Calculated properties

[r2SCAN+rVV10] CF on β-Si₃N₄(0001) with surface coverages of 6.0 NH₂/nm² and 6.0 NH/nm², coverage 0.67 per nm², intact (remark: at best metastable, as a reacted form is lower in r2SCAN+rVV10): deformation energy of the surface = 0.54 eV, deformation energy of the adsorbate = 0.27 eV, interaction energy of the deformed adsorbate and surface = -2.09 eV, nonlocal dispersion term of the adsorption energy = -0.15 eV, zero-point energy change on adsorption = 0.07 eV, highest harmonic wavenumber of the adsorbate = 1000 cm-1
[HSE06 on r2SCAN geometries] amorphous indium gallium zinc oxide with an atomic ratio of In:Ga:Zn = 1:2:1, O atom (bonded to 1 In and 2 Ga; 3.64 Å from the defect) at interstitial H (charge -1; as a hydroxyl; nearest metals Ga at 2.3 Å, Zn at 2.3 Å, In at 2.6 Å, Ga at 2.8 Å and Ga at 3.0 Å) (remark: such values missed their lab check; a learned potential made the glass; it may ionize in a larger cell; metals trap two of the electrons, and in HSE06 such forms are almost never as stable as charge +1): quadrupole coupling C_Q of ¹⁷O = 4.06 MHz
[optB88-vdW//r2SCAN+rVV10] clean Ru(0001), bis(ethylcyclopentadienyl)ruthenium adsorbed, 1.01 nm² cell (remark: not checked against measurements; crowded by its periodic images; the adsorbed molecule has a nearly broken bond): molecular adsorption energy (negative if bound) = -2.18 eV
[PBEsol ΔSCF on r2SCAN geometries] Ti₃AlC(001)/a-HfO₂/Ti₃AlC(001) stack, O atom (bonded to 3 Hf at 2.06 to 2.07 Å; 2.4 Å from the defect's centre; 3.9 Å into the amorphous HfO2 from the electrode's outer plane) at an O vacancy (1.8 Å into the amorphous HfO2 from the electrode's outer plane) in a stack (remark: atoms' shifts narrowly missed their lab check; one small model of the interface; the stack's own moments are left out; the shift's zero is unsure by a few tenths of an eV): core-level O 1s binding-energy shift (relative to the mean line 3 to 5.5 Å from the metal in the amorphous HfO2 without the defect) = -0.49 eV, initial-state part of the O 1s shift (relative to the mean line 3 to 5.5 Å from the metal in the amorphous HfO2 without the defect) = -0.41 eV, final-state (screening) part of the O 1s shift (relative to the mean line 3 to 5.5 Å from the metal in the amorphous HfO2 without the defect) = -0.08 eV
[RPBE//rev-vdW-DF2] adsorbed HN(CH₃)₂ on ε-TaN(101̄1) (N termination) (remark: the same calculation in rev-vdW-DF2 missed its lab check): adsorption energy (negative if bound) = -1.12 eV, formation energy (against CH4(g), NH3(g) and H2(g)) = 1.07 eV
[rev-vdW-DF2//r2SCAN+rVV10] clean Cu(100), etch step Cl2(g) → 2 Cl (each on 4 Cu) (Cl2 breaking its Cl-Cl bond), 1.01 nm² cell (remark: not checked against measurements): reaction energy (from the separated reactants to the product) = -4.27 eV
[B3LYP-D4/C-PCM] the first intermediate in the aqueous cleavage of the Si-Si bond of SiH3-SiH3 (a cluster model of silicon) by water (helped by NH3), 3 further explicit waters, etchant at 1 mol/L, associative path; at this point: adduct: Si-Si distance (bond to the leaving group) = 2.352 Å, Si-O distance (new bond) = 1.931 Å, angle between the new bond and the bond to the leaving group = 95 degrees
[HSE06 hybrid DFT] amorphous SiO2 on amorphous InGaZnO4 (model 2), O atom (bonded to 1 Si at 1.59 Å and 1 In at 2.05 Å with an angle of 128°; 1.8 Å into the amorphous SiO2 from the interface) in a stack (remark: one small model of the interface): intrinsic-atomic-orbital (IAO) charge of O (ground state) = -0.93 e
[r2SCAN with HSE06 band edges] monoclinic hafnium oxide in P2₁/c, #14, N_O defect, on the 4e site with 3 Hf + 1 O neighbours at a mean 2.19 Å (remark: this method missed its lab check on levels): zero phonon line (electron capture at charge 0) = 3.56 eV, relaxation energy (electron capture at charge 0) = 1.03 eV, mean phonon energy (electron capture at charge 0) = 51 meV, lower bound on the Huang Rhys factor (electron capture at charge 0) = 20.2, classical barrier to nonradiative capture (electron capture at charge 0) = 1.57 eV, emission width at 300 K (electron capture at charge 0) = 0.62 eV
[rev-vdW-DF2//r2SCAN+rVV10] Ni(100) surface carrying 4.2 adsorbed sulfur atoms per nm², with no termination before adsorption, reaction S(g) → S(surface), 0.96 nm² cell (remark: r2SCAN+rVV10 missed its lab check; its electronic state is in doubt): mean reaction energy (from zero up to this coverage) = -6.01 eV
[r2SCAN+rVV10] Si(110), with one F on each top Si atom, etch step (*Si)(*SiF)SiF2 + H(g) → (*Si)SiHF2 + *SiF• (H• breaking the Si-Si chain bond; once the site has reacted with 1 F2), 1.25 nm² cell: change in the cell's outward dipole (with the products adsorbed, from the surface before the step) = 0.09 e Å
[RPBE on rescaled rev-vdW-DF2 geometries] As_Al defect 2.1 Å beneath the Al/Co-terminated (110) surface of CoAl (remark: the same calculation in rev-vdW-DF2 missed its lab check on pure metals): substitution energy (As taken from gaseous AsH3 minus 3/2 H2, Al returned to solid Al) = 0.58 eV, segregation energy (from the like site 4.1 Å deep, negative if this site is favored) = -0.43 eV
[r2SCAN+rVV10] noncentrosymmetric orthorhombic Pca2₁ polymorph of ZrO₂, (001) film at +3% biaxial strain, uniform polarization reversal with the polar and spacer layers swapping roles: mean travel of the anions relative to the cations = 0.486 Å, effective charge of an anion over its travel = -1.83 e
[harmonic transition-state theory on optB88-vdW//rev-vdW-DF2] surface reaction Ir(CH₂CHCH₂)₃(ads) → Ir(CH₂CHCH₂)₂(CH₂CHCH)(ads) + H(ads) on Al/Ir-terminated IrAl(110) initially covered with CH₂CHCH₂ at 2.8 per nm², 1.79 nm² cell (remark: the same calculation in rev-vdW-DF2 missed its lab check on clean surfaces' barriers; may be too fast, as any rise to the separated fragments isn't counted): log10 of the forward rate constant in s⁻¹ (200 °C) = 6.7, log10 of the forward rate constant in s⁻¹ (300 °C) = 7.6, log10 of the forward rate constant in s⁻¹ (400 °C) = 8.3, log10 of the reaction probability per collision from the gas (300 °C, if the layer doesn't block it) = -2.7
[ωB97M-V//PBE0-D3(BJ)] gas-phase reaction PH2(OSiMe3) → PH + SiMe3(OH) (remark: not checked against measurements): reaction enthalpy at 298 K = 226.4 kJ/mol, Gibbs energy of reaction at 298 K and 1 bar = 182 kJ/mol, Gibbs energy of reaction at 500 K and 1 bar = 150 kJ/mol, Gibbs energy of reaction at 700 K and 1 bar = 117 kJ/mol
[RPBE//rev-vdW-DF2] CH₃CH adsorbed on the Co/Si-terminated CoSi(100) surface (remark: the same calculation in rev-vdW-DF2 missed its lab check): formation energy (against CH4(g) and H2(g)) = 2.06 eV